With r²SCAN, we obtain for Cu2VO7P in Cm a net moment of 0.00 μB per atom.
With r²SCAN, we obtain for PuOBr (plutonium oxybromide) in P4/nmm a net moment of 0.00 μB per atom.
With r²SCAN, we obtain for AlCu2Ba2F11 in P3_2 a net moment of 0.00 μB per atom.
With r2SCAN+U, we obtain for monoclinic nickel tungstate a net moment of 0.00 μB per atom.
Calculations on Cr4MnZnS8 in F-43m with r²SCAN yield a net moment of 0.50 μB per atom.
With r2SCAN+U, we obtain for perovskite manganese titanate a net moment of 0.00 μB per atom.
Calculations on CrScN2 in R-3m with r²SCAN yield a net moment of 0.00 μB per atom.
With r2SCAN+U, we obtain for MnNa2GeO4 in Pc a net moment of 0.00 μB per atom.
With r²SCAN, we obtain for RuLa2Ba4SbO12 in C2/m a net moment of 0.00 μB per atom.
With r²SCAN, we obtain for Co2Sr5N4 in P4/ncc a net moment of 0.00 μB per atom.
With r2SCAN+U, we obtain for SrNiC2O6 in R-3 a net moment of 0.00 μB per atom.
Calculations on CaFe2Sb2P6O24 in R-3 with r2SCAN+U yield a net moment of 0.00 μB per atom.